DFT results

With GFN1-xTB (tight binding), we obtain for InGaP2 in P3m1 a wavenumber of the lowest-lying optical phonon at the Brillouin zone centre (negative if imaginary) of 54.18 cm-1. Calculations on VSnSe4 in P2/m with PBE+D3(BJ) yield a calculated density of 6.004 g/cc, a mean nearest-neighbour (NN) spacing of 2.537 Å, a cell length a of 5.679 Å, a cell parameter along the b axis of 3.557 Å, a c of 6.651 Å and a lattice parameter β (conventional cell) of 91.81 deg.